Computed values

Ga1 Nb2 in I4/mmm
functional: r2SCAN
ρ(300 K): 54 μΩ·cm

Ba2 Ge6 Pd1 Pt1 in Amm2
functional: r2SCAN
near-Fermi-level density of states (DOS, window half-width ≈ 0.2 eV): 0.345 states/eV per atom
G_H: 42.62 GPa
VRH Young's modulus: 108.3 GPa
Poisson's ratio (Voigt–Reuss–Hill average): 0.271
aggregate compressional wave velocity V_P: 4.192 km/s
transverse acoustic velocity v_T in polycrystalline form: 2.349 km/s

TiVP in Pmmn
functional: PBEsol
incompressibility: 195 GPa

Ag2 Ca1 Si4 Sr1 Zn2 in C222
functional: HSE06
near-Fermi-level density of states (DOS, window half-width ≈ 0.2 eV): 0.183 states/eV per atom

Al1 Li1 Se2 in P3̄m1
functional: r2SCAN
mass density: 4.274 g cm⁻³
avg. NN distance r_NN: 2.611 angstrom
cell length a: 3.686 angstrom
cell parameter along the c axis: 6.334 angstrom
mean distance between the selenium site and the 6 closest atoms: 2.655 angstrom

Fe1 Mn1 Ni4 in Pmmm
functional: MEAM (force field)
remark: doubtful: it relaxed to a cell whose proportions differ from the given one's by over 8%
volume per atom: 11 Å³ per atom

As1 Cu3 Se4 in P4̄3m
functional: r2SCAN
lowest zone-center optical phonon frequency (negative if imaginary): 62.91 cm⁻¹

Mg3La in I4/mmm
functional: r2SCAN
ρ(300 K): 52 μΩ·cm

F6 Hg1 Rb1 Sc1 in P312
functional: SOGGA
remark: doubtful: it includes the strain energy of another functional's geometry
formation enthalpy: -2.8 eV atom⁻¹

Ge2 Hf1 O8 Ti1 in Cmm2
functional: HSE06
calculated minimum direct band gap: 3.605 eV

B4 Co1 Ni5 Sc2 in Cmmm
functional: HSE06
volume per atom: 10 Å³ per atom

Cl3 H1 Hg1 in P1̄, under an applied pressure of 3 GPa
functional: rVV10
volume per atom: 21 Å³ per atom

Li2 W3 in I4/mmm
functional: HSE06
calculated band gap: 0.0 eV

Al6 Sn5 in R3̄c
functional: r2SCAN
hole effective mass (harmonic mean over directions): 0.098 mₑ

IrAgCuAl in F-43m
functional: PET-OMat-S (machine-learned potential)
remark: without LO-TO splitting
ω_max(Γ): 268 cm⁻¹

Au1 Rb1 Se1 in Cmcm
functional: r2SCAN
formation enthalpy: -0.9 eV atom⁻¹